First-principles data

At the r²SCAN+rVV10 level, a DyCl₃(001) [Cmcm]/YScO₃(001) [Pnma] stack shows a W_sep of 1.04 J m⁻², a shortest nearest-neighbor distance across the interface of 2.22 angstrom and a dipole-induced potential shift at the interface of 2.30 eV.
At the r²SCAN+rVV10 level, TaSe₂/ML PtSe₂ shows a work per unit area to rigidly separate the interface of 0.294 J m⁻², an interlayer distance of 3.317 angstrom, a contact work function of 5.586 eV and a vacuum level (VL) shift due to the added sheet of -0.193 eV.
According to r²SCAN+rVV10, a TiGa₃(112) [I4/mmm]/B₆O(011̄2) [R3̄m] stack has a shortest nearest-neighbor distance across the interface of 2.03 angstrom and a dipole-induced potential shift at the interface of -0.64 eV.
According to r²SCAN+rVV10, Au(001) on BP(110) (zinc blende structure) (remark: this method failed its lab check) has a W_sep of 1.86 J m⁻², an effective work of adhesion min(W_sep, 2γ_metal) of 1.86 J m⁻² and a θ_c of 70 degrees.
According to r²SCAN+rVV10 with HSE06 band edges, RuO₂(110) [P4₂/mnm] on top of BaTiO₃(100) [Amm2] (remark: this method failed a lab check: a barrier's change between two metals on one substrate) has a Schottky barrier Φ_n of 1.69 eV and a Schottky barrier Φ_p of 1.83 eV.
According to r²SCAN+rVV10, an Y₄C₅(010) [Pbam]/V₂AlC(0001) [P6₃/mmc] stack has a W_sep of 4.29 J m⁻², a shortest nearest-neighbor distance across the interface of 1.95 angstrom and a work function of Y₄C₅ minus that of V₂AlC of -2.02 eV.
In experiments on the interface of ZnS with ZnO, the valence band offset is 1.7 eV (ZnS's edge is the higher, film, 298 K, UPS) and the conduction band offset is 2.15 eV (ZnS's edge is the higher, film, 298 K, derived from measured valence offset and bandgap difference, UPS plus bandgaps). At the r²SCAN+rVV10 with HSE06 band edges level, ZnO(112̄0) [P6₃mc] covered by ZnS(100) [F4̄3m] shows a valence band offset (ZnS relative to ZnO) of 0.40 eV and a conduction band offset (ZnS relative to ZnO) of 1.28 eV.
At the r²SCAN with HSE06 band edges level, a WRh₃ contact to GaN(0001̄) (remark: this method failed its lab check) shows a Schottky barrier Φ_n of 1.51 eV and a Schottky barrier Φ_p of 1.64 eV.
At the r2SCAN level, a RuZn₃ contact to CdZnTe₂(001) shows a specific interfacial energy of 0.84 J m⁻².
At the r²SCAN with HSE06 band edges level, a Lu contact to AlN(101̄0) (remark: this method failed its lab check) shows a Schottky barrier Φ_n of 2.58 eV and a Schottky barrier Φ_p of 3.03 eV.
At the r2SCAN level, crystalline TaW in contact with amorphous ZrO₂, with 4.5 interfacial O atoms per nm² (remark: a learned potential made the glass; this method failed its lab check) shows an effective gate work function φ_m,eff of 3.985 eV.
According to r²SCAN+rVV10 with HSE06 band edges, TaS₂(0001) [P6₃/mmc] on top of Mg₂Ge(111) [Fm3̄m] (remark: this method failed a lab check: a barrier's change between two metals on one substrate) has a Schottky barrier Φ_n of 0.51 eV and a Schottky barrier Φ_p of -0.09 eV.
At the r²SCAN+rVV10 level, a Ru₇B₃(112̄0) [P6₃mc]/BAs(110) [F4̄3m] stack (remark: this method failed a lab check: work of separation) shows a W_sep of 3.05 J m⁻².
At the r²SCAN+rVV10 level, Fd-3m Bi2Ru2O7(111) on Im-3m K(111) shows a W_sep of 1.91 J m⁻², a shortest nearest-neighbor distance across the interface of 2.50 angstrom and a work function of Bi₂Ru₂O₇ minus that of K of 3.24 eV.
According to r²SCAN+rVV10, a NbSb₂(201̄) [C2/m]/SrHCl(001) [P4/nmm] stack (remark: this method failed a lab check: work of separation) has a W_sep of 0.24 J m⁻².
According to r²SCAN+rVV10 with HSE06 band edges, P-4m2 CdZnTe2(100) [zincblende (110)] on P-4m2 HgCdTe2(112) [zincblende (110)], fit 4 (remark: not checked against measurements) has a valence band offset (CdZnTe₂ relative to HgCdTe₂) of -0.13 eV and a conduction band offset (CdZnTe₂ relative to HgCdTe₂) of 0.96 eV.
According to r²SCAN+rVV10, a ZnIn₂Se₄(100) [I4̄]/CaHI(001) [P4/nmm] stack has a W_sep of 0.16 J m⁻², a shortest nearest-neighbor distance across the interface of 3.81 angstrom and a dipole-induced potential shift at the interface of 0.00 eV.
At the HSE06 + spin-orbit coupling level, the interface of InₓAl₁₋ₓSb (x = 0.25) with GaSb, coherently strained to (001)-oriented GaSb shows a conduction band offset (GaSb relative to In₀.₂₅Al₀.₇₅Sb) of -0.432 eV, a valence band offset (In₀.₂₅Al₀.₇₅Sb relative to GaSb) of -0.241 eV, a calculated band gap of In₀.₂₅Al₀.₇₅Sb of 1.262 eV and a calculated band gap of GaSb of 0.589 eV.
According to r²SCAN+rVV10, RuAl(110) on ScPO4(100) (zircon structure) has an interfacial distance of 2.15 angstrom.
In experiments on Ni on TiO2 (rutile), the Schottky barrier for electrons is 1.1 eV (film, 298 K, effective barrier, thermally grown oxide on Ti, current-voltage). According to r²SCAN+rVV10 with HSE06 band edges, Ni(001) on TiO2(101) (rutile structure) has a Schottky barrier Φ_n of 0.62 eV.
According to r2SCAN, Pd substituting for Ni at the NiSi(001)/Si(001) interface (sheet concentration of 1.12×10¹⁴ atoms/cm²) (remark: the contact is strongly strained; an idealized interface; this method failed its lab check) has a bulk-to-interface segregation energy ΔE_seg (NiSi bulk reference) of -0.35 eV.
At the r²SCAN+rVV10 level, an InSe(0001) [P6₃/mmc]/SiO₂(001) [P4₁2₁2] stack shows a W_sep of 0.68 J m⁻², a shortest nearest-neighbor distance across the interface of 2.16 angstrom and a dipole-induced potential shift at the interface of -2.41 eV.
According to r²SCAN+rVV10, I4/mcm Co2B(110) on Fm-3m LuN(100) (remark: this method failed a lab check: work of separation) has a W_sep of 2.62 J m⁻².
According to r²SCAN+rVV10 with HSE06 band edges, Au(110) [Fm3̄m] on top of SrN₆(011) [Fddd] (remark: this method failed a lab check: a barrier's change between two metals on one substrate) has a Schottky barrier Φ_n of 1.99 eV and a Schottky barrier Φ_p of 2.93 eV.